DFT results

1. GdTi0.75Al0.25O3 (No. 62), random mixed crystal: r²SCAN+U mean abs. μ_spin in Gd spheres 6.84 μB, mean abs. μ_spin in Ti spheres 0.66 μB
2. Ni2.25Cu0.75Pt (No. 221), random mixed crystal: r2SCAN meta-GGA mean abs. μ_spin in Ni spheres 0.88 μB, mean abs. μ_spin in Pt spheres 0.28 μB
3. Ni2.167Mn0.833V2O8 (No. 64), random mixed crystal: r²SCAN+U mean abs. μ_spin in Mn spheres 4.09 μB, mean abs. μ_spin in Ni spheres 1.68 μB
4. Cr0.75Nb2.25B4 (Immm), random alloy: r2SCAN meta-GGA mean abs. μ_spin in Cr spheres 1.96 μB
5. Mn0.75Ti0.25B (No. 62), random mixed crystal: r2SCAN meta-GGA mean abs. μ_spin in Ti spheres 0.25 μB, mean abs. μ_spin in Mn spheres 2.06 μB, mean abs. μ_spin in B spheres 0.07 μB
6. Ti2.5V2.5Te4 (No. 87), random mixed crystal: r2SCAN meta-GGA mean abs. μ_spin in V spheres 1.97 μB, mean abs. μ_spin in Ti spheres 0.83 μB
7. FeCo0.5Si0.5 (No. 221), random mixed crystal: r2SCAN meta-GGA mean abs. μ_spin in Fe spheres 2.22 μB, mean abs. μ_spin in Co spheres 2.04 μB, mean abs. μ_spin in Si spheres 0.07 μB
8. Ni0.938Sn0.062O (Fm-3m), random alloy: r²SCAN+U mean abs. μ_spin in Ni spheres 1.65 μB